Q: What does DFT (PBEsol) give for MoInO<sub>4</sub> [Cmmm, no. 65]?
A: The net magnetic moment μ is 0.17 Bohr magnetons per atom.

Task: estimate the PET-MAD-S 1.6 (machine-learned potential) result for InAl<sub>3</sub>AsSb<sub>3</sub> [P3m1, no. 156] (remark: without LO-TO splitting).
Answer: maximum zone-center phonon frequency (no LO-TO splitting) 351 cm^-1